First-principles data

Calculations on Pt1 Sn1 Te1 in Pca21 with PBE yield an E_form of -0.5 eV per atom.
With r2SCAN+rVV10, we obtain for KCo2As2 in I4/mmm a compression modulus of 58 GPa.